DFT results

1. monoclinic RuHfSr2O6 (No. 12): vdW-DF-C09 net magnetic moment 0.19 μB per atom
2. orthorhombic ordered NiGe0.25Si0.75 (No. 38), (001) in-plane biaxial strain of +1.5%, no out-of-plane cell relaxation: PBEsol density of states within about 0.2 eV of the Fermi level 0.304 states/eV per atom, energy relative to the unstrained cell 5.951 meV/atom, mean in-plane stress, positive in tension 5.257 GPa
3. cubic AlAuFeMn (No. 216), in the MnFeNiAl lattice: PBEsol mean distance to the nearest neighbour 2.451 Å, mean distance from the Au site to its 8 nearest neighbours 2.451 Å
4. cubic WS3 (No. 221), (111) in-plane biaxial strain of +2.4%, no out-of-plane cell relaxation: rev-vdW-DF2 (remark: doubtful) lowest optical phonon at the zone centre (negative if imaginary) -52.52 cm⁻¹
5. RhCoAl2 (P4/mmm): PBEsol density of states within about 0.2 eV of the Fermi level 0.370 states/eV per atom, mean Fermi velocity 3.442 10⁵ m/s, spin polarisation near the Fermi level 17.85 %, largest spin moment on one atom 0.214 μB
6. wurtzite InN: LDA lowest optical phonon at the zone centre (negative if imaginary) 85.45 cm⁻¹
7. cubic PtRu3 (No. 221): r²SCAN elastic constant C44 243.1 GPa, Poisson's ratio (Hill average) 0.241, longitudinal speed of sound in a polycrystal 6.327 km/s, transverse speed of sound in a polycrystal 3.696 km/s, elastic Debye temperature 506.8 K
8. SnO2, sheet, uniaxial strain ε_yy = +1%, y in-plane and ⊥ shortest lattice vector: PBE ionization potential 8.31 eV